{"formula": "Zn2SnGeP4", "sg": "P1, #1", "xc": "DFT-r2SCAN", "formation enthalpy [eV atom⁻¹]": -0.27}
{"formula": "Sn2SSeTe2", "sg": "P3m1, #156", "xc": "N12-SX", "theoretical E_gap [eV]": 0.00}
{"formula": "Fr2NiF6", "sg": "Fm-3m, #225", "xc": "DFT-PBEsol", "bulk modulus B [GPa]": 19}
{"formula": "LiLa2NbO6", "sg": "R3", "xc": "DFT-PBEsol", "formation enthalpy [eV atom⁻¹]": -3.15}
{"formula": "Fe8Pd3Pt2Ni3", "sg": "Amm2, #38", "xc": "SevenNet-0 (machine-learned potential)", "minimum optical phonon frequency ω_min at the Γ point (imaginary modes negative) [1/cm]": 48.05}
{"formula": "TiPt2S6", "sg": "P-31m", "xc": "r2SCAN+rVV10", "density ρ [g/cm3]": 5.915, "average nearest-neighbor distance ⟨dNN⟩ [Å]": 2.400, "cell length a [Å]": 6.010, "c-axis lattice parameter [Å]": 5.657, "mean distance d_avg of the 6 nearest atoms from the Pt site [Å]": 2.395}
{"formula": "AgCu", "sg": "P21/m", "xc": "EAM (force field)", "remark": "without LO-TO splitting", "ω_max(Γ) [1/cm]": 230}
{"formula": "SeO2", "sg": "P2_12_12_1, #19", "case": "+2.4% [100]/[001] shear strain", "xc": "HSE06+BSE", "binding energy Eb of the lowest-energy direct exciton [eV]": 1.041, "lowest optically allowed excitonic transition energy [eV]": 3.856, "n(589 nm) with excitonic effects": 2.177, "measured": "unstrained SeO2 (P42/mbc): refractive index = 1.76 (at 589 nm)"}
{"formula": "USbAsO6", "case": "two-dimensional (2D) nanosheet, biaxially strained in plane by +1%", "xc": "r2SCAN+D3(BJ)+SOC", "remark": "doubtful", "IP [eV]": 6.52}
{"formula": "TaOsAgO6", "sg": "P312, #149", "xc": "r2SCAN+rVV10", "electronic DOS in a window of about ±0.2 eV centered on the Fermi energy [states/eV per atom]": 0.243, "spin polarization near EF [%]": 99.81, "largest local spin magnetic moment μ_spin [μB]": 1.597}
{"formula": "La2Fe2O3S2", "sg": "I4/mmm, #139", "case": "uniaxial [110] strain of -1.2%", "xc": "DFT-PBEsol", "average volume per atom [Å³ per atom]": 15.4}
{"formula": "KAgCl3", "sg": "R-3c, #167", "case": "starting from the R-3c structure", "xc": "DFT-PBEsol", "electronic DOS in a window of about ±0.2 eV centered on the Fermi energy [states/eV per atom]": 0.254}